DFT results

Crystal  Symmetry  Theory  Incompressibility [GPa]
tetragonal BaSr2InO  #123  SOGGA  40
orthorhombic MgHgS2  #26  PBEsol  58